SiOCH-like methylated a-SiO2 (2.8 Si-CH3/nm², 1.4 OH/nm²) after MoO2Br2 has reacted with surface O-H to give surface O-MoO2Br and release HBr, reaction MoO2Br* + H2 → MoHOBr(OH)*, 1.45 nm² cell; r²SCAN+rVV10 (remark: not checked against measurements; one patch of a glass that a learned potential made; the slab may have a lower form); activation energy from the adsorbed state 1.60 eV; transition-state energy relative to the separated reactants 1.56 eV; adsorbed-product state energy with respect to the isolated reactants 0.51 eV
amorphous Al2O3 with 7.2 OH per 100 Å² of surface, reaction C5H15N2OSi* + H* → C5H16N2OSi at a full inhibitor layer of tris(dimethylamino)(methyl)silane (bound by SiMe(NMe2)3 + H* → SiC5H15N2* + C2H7N; 1.8 per nm²), 1.11 nm² cell; ωB97M-V//r²SCAN+rVV10 (remark: r2SCAN+rVV10 missed its lab check on layers' densities and losses; one patch of a glass that a learned potential made; the slab has a lower form); energy barrier 0.86 eV; ΔE_rxn (adsorbed products) 0.69 eV; E_rxn, separated final state 2.00 eV; desorption energy E_des of the gas-phase product 1.31 eV